Calculated properties

With DFT-r2SCAN, we obtain for TaV2C2 (#160) (NM calculation) a D_calc of 9.21 g/cm^3, an atomisation energy per atom of 7.06 eV atom⁻¹ and a D(EF) of 0.507 per eV per atom.
Calculations on Ba2H2S (#164) with r2SCAN+rVV10 yield a D_calc of 4.01 g/cm^3, a signed distance to the hull of all other phases (positive above) of 32 meV/atom and an atomisation energy per atom of 3.78 eV atom⁻¹.
With r2SCAN+rVV10, we obtain for Hg2CdTe3 (#9) a D_calc of 7.15 g/cm^3, a signed distance to the hull of all other phases (positive above) of 4 meV/atom and an atomisation energy per atom of 2.00 eV atom⁻¹.
With DFT-r2SCAN, we obtain for Ti6In2O (#225) a D_calc of 6.13 g/cm^3, a signed distance to the hull of all other phases (positive above) of 29 meV/atom and an atomisation energy per atom of 4.78 eV atom⁻¹.